crystal; system; theory; remark; result
bare TiN(100); "Mo(CO)6 adsorbed on a full inhibitor layer of acetylacetone (enol) (bound by Hacac → C5H7O2* + ½ H2; 3.4 per nm²), less one molecule per cell,, 1.78 nm² cell, gas at 10 Pa"; transition-state theory on optB88-vdW//r2SCAN+rVV10; "not checked against measurements; with estimated vibrations"; log10 of the equilibrium site occupancy (fraction of sites) by the intact molecule at 250 °C, neglecting reactions -8.3
non-crystalline HfO2 with 6.7 surface OH groups per square nanometer; "reaction O-[C6H12BO2]* + Hf(NMe2)4 → O-Hf(NMe2)3* + [C6H12BO2]NMe2 (Hf(NMe2)4 = tetrakis(dimethylamido)hafnium) at a full inhibitor layer of pinacolborane (bound by HBpin + H* → BC6H12O2* + H2; 3.3 per nm²), less one molecule per cell,, A = 1.19 nm² per cell"; HSE06-D3(BJ)//r2SCAN+rVV10; "not checked against measurements; from a constrained structure, not a true saddle; one patch of a glass that a learned potential made; the true top may be higher"; "transition-state energy relative to the separated reactants 0.46 eV; activation energy Ea referenced to the adsorbed state 1.45 eV"
non-crystalline SiO2 with 4.1 surface OH groups per square nanometer; "reaction [C8H17O3P]H* + HfCl4 → [C8H17O3P]HfCl3* + HCl at a full inhibitor layer of octylphosphonic acid (bound by OctPO3H2 + OH* → PC8H18O3* + H2O; 4.1 per nm²), less one molecule per cell,, 1.45 nm² slab cell, gas phase at 10 Pa"; transition-state theory on rev-vdW-DF2//r2SCAN+rVV10; "not checked against measurements; a higher saddle may lie on the way; from a constrained structure, not a true saddle; one patch of a glass that a learned potential made; the products lie above the transition state; the reference layer relaxed to a lower form; the slab has a lower form; with estimated vibrations"; "Arrhenius Ea of the reaction from the adsorbed state at 250 °C 0.37 eV; common logarithm of the forward reaction rate coefficient (per second, from the adsorbed state) at 250 °C 8.8; lg of the reactive collision probability at the surface at 250 °C -3.4"
clean (110) facet of W; "reaction Mo(cht)(CO)3 → C10H7MoO3* + H* (by C-H scission; Mo(cht)(CO)3 = tricarbonyl(cycloheptatriene)molybdenum) at a full inhibitor layer of butanal (bound by butanal → C4H7O* + ½ H2; 4.0 per nm²), less one molecule per cell,, A = 1.48 nm² per cell"; optB88-vdW//r2SCAN+rVV10; "not checked against measurements; no path to this product was searched; the inhibitors move aside, over an unknown barrier"; reaction energy from the separated reactants to the adsorbed products -0.91 eV